Simulation summary

Σ11 (554)/(-1-18)[1-10] asymmetric tilt grain boundary in bcc W
functional: DFT-PBEsol
remark: the same calculation in r2SCAN missed its lab check
grain boundary energy: 2.721 J/m²

asymmetric 61.9° grain boundary (1 -5 5)/(-7 -1 1) (Σ17) in fcc Rh
functional: RPBE
remark: not checked against measurements
grain boundary energy: 0.96 J/m²